DFT-HSE06 gives silicon ad-atom on a free-standing InSe sheet one layer thick (remark: the same atoms are lower as another defect; such sites, shapes and spins missed their lab check) a h_Si above the outer atomic plane (q = +1) of 1.61 Å, a net Bader charge of Si in the +1 charge state of 0.60 e, a M$_{tot}$ (spin only, q = 0) of 0.0 μ_B, a minimum Si–Se distance for defect charge 0 of 2.34 Å, a net Bader charge of Si in the 0 charge state of 0.59 e and a M$_{tot}$ (spin only, q = -1) of 1 μ_B. rev-vdW-DF2//r2SCAN+rVV10 predicts that CF$_{4}$ adsorption on Ge(100)-2×1 with a single Cl on each atom of every dimer (coverage 0.78 per nm², intact) (remark: not checked against measurements) has an adsorption energy, defined as E(adsorbate/surface) − E(surface) − E(free adsorbate) of -0.10 eV.